Calculated properties

| crystal | symmetry | theory | result |
|---|---|---|---|
| AgAu6Ga2 | Amm2 | r²SCAN | (ρλ)_max (worst transport axis) 15.6 ×10⁻¹⁶ Ω m² |
| Ti3Mn2Au | P4/mmm | r²SCAN | (ρλ)_max (worst transport axis) 44.4 ×10⁻¹⁶ Ω m² |
| Ca6PtAu5 | Cmmm | r²SCAN | (ρλ)_max (worst transport axis) 10.5 ×10⁻¹⁶ Ω m² |
| Pt2InGe2 | C2/m | r²SCAN | (ρλ)_max (worst transport axis) 22.4 ×10⁻¹⁶ Ω m² |
| BaPd3Sn2 | P6mm | r²SCAN | (ρλ)_max (worst transport axis) 29.0 ×10⁻¹⁶ Ω m² |
| Sc3AgGa3 | C2/m | r²SCAN | (ρλ)_max (worst transport axis) 30.6 ×10⁻¹⁶ Ω m²; transport spin polarization 7 % |
| YMg5Pt6 | P2/m | r²SCAN | (ρλ)_max (worst transport axis) 20.4 ×10⁻¹⁶ Ω m² |
| MgPdAg | Cm | r²SCAN | (ρλ)_max (worst transport axis) 20.1 ×10⁻¹⁶ Ω m² |